Simulation summary

At the DFT (r2SCAN) level, the calcium rhodium palladium arsenide Ca3Rh2Pd2As4 (P-3m1, no. 164) (remark: metallic, and in good metals electrons carry most of the heat) shows a bulk over shear modulus of 2.53, a longitudinal sound speed of 4.55 km/s, a transverse sound speed of 2.31 km/s, a mean sound speed of 2.59 km/s, a Debye temperature of 282 K and a minimum lattice thermal conductivity of 0.68 W/(m K).